Computed values

Cs5GeO3(NH)(NH2) [P1] by G₀W₀@r2SCAN -> calculated smallest vertical QP gap minus fundamental QP gap (G₀W₀ without e–h interaction) 0.13 eV
Li₆SbN [Cmme] by DFT-HSE06 -> calculated E_gap 0.46 eV
LaAuS [R3̄m] by r2SCAN+rVV10 -> crystallographic density Dx 7.97 g/cm^3, decomposition energy (negative if stable) 134 meV atom⁻¹, cohesive energy per atom 5.32 eV/atom, DOS at the Fermi level 0.33 per eV per atom
CoThCl₆ [P2₁/c] by r2SCAN+U -> crystallographic density Dx 3.81 g/cm^3, decomposition energy (negative if stable) 11 meV atom⁻¹
RbCeHgO₃ [P6̄2m] by DFT-r2SCAN -> formation enthalpy -2.04 eV/atom
GeSiSe4 [I-4c2] by r2SCAN+rVV10 -> volume per atom 27.0 Å³/atom
Co₁₅Ni₂Pd [P6̄2m], double counting: fixed, bands: r2scan, kelvin: 600 by r2SCAN+DMFT at 600 K with a fixed double counting, paramagnetic -> DMFT spectral gap in the paramagnetic state 0.0 eV, largest dynamically screened local magnetic moment along a single axis in the paramagnetic phase (DMFT) 0.70 μB, maximum instantaneous local moment along a single axis (DMFT) 1.59 μB
Mn2BN [P-6m2] by DFT-r2SCAN -> calculated E_gap 0.00 eV